Al on W's site in amorphous W2C, mean over sites by r²SCAN (remark: not checked against measurements; a learned potential made the glass) => energy of substitution with Al and W chemical potentials taken from the bulk elements -0.10 eV